Computed values

cubic Ti4Sb3 in No. 220, tin substituting for antimony, 1 in 12; optB88-vdW; DOS within ~0.4 eV of EF: 0.915 states/eV per atom
orthorhombic WRuO4 in No. 65; PBE (remark: doubtful: it includes the strain energy of another functional's geometry); formation energy per atom: -1.5 eV/atom
trigonal GeSSe in No. 156, two-dimensional structure, 3 layers; PBE+D3(BJ) (remark: doubtful); E_vac − EF: 5.6 eV
Cd2AsCl in R3m, (11-20) surface, 8.8 Å film; PET-OMat-S (machine-learned potential); γ_surf: 0.1 J m⁻²
tetragonal AuInSn2 in No. 123; PET-OMat-S (machine-learned potential); bulk modulus K: 54 GPa
η-AuSn4 in No. 68; PBEsol; DOS within ~0.4 eV of EF: 0.404 states/eV per atom
monoclinic ZrSe2 in No. 14; PBEsol; formation energy per atom: -1.3 eV/atom
CaBi2, slab model of the (001) surface, about 9 Å thick, with La for the outermost Ca; r²SCAN (remark: doubtful); DOS within ~0.2 eV of EF: 0.489 states/eV per atom
trigonal ordered Cd0.5Zn0.5S0.5Se0.5 in No. 156, (11-20) face, 8.2 Å film; HSE06@PBE; conduction band minimum below the vacuum level: 3.9 eV
Al3FeCo2Ni2 in I4mm; PBEsol; formation energy per atom: -0.5 eV/atom
orthorhombic VNbSe4 in No. 65; MACE-MPA-0 (machine-learned potential); formation energy per atom: -0.6 eV/atom
monoclinic GePb3C3Sn in No. 8; PBEsol; atomic volume: 20 Å³/atom
cubic VPtSi in No. 216, (110) face, 4.1 Å film; LDA; calculated band-gap energy: 0.0 eV
tetragonal Ca2Ge in No. 139, sodium substituting for calcium, under +1.5% of biaxial strain in the (001) plane, 1 in 16; PBE; substitutional energy: 1.3 eV
tetragonal ordered Sc0.5In0.5N in No. 123; PBEsol; frequency of the lowest Γ-point optical mode (negative values denote imaginary frequencies): 150.6 1/cm
rhombohedral GeTiSn2O8 in No. 160; AM05 (remark: doubtful: it includes the strain energy of another functional's geometry); formation energy referenced to the R3m phases of GeTi3O8 and GeSn3O8: -17.97 meV/atom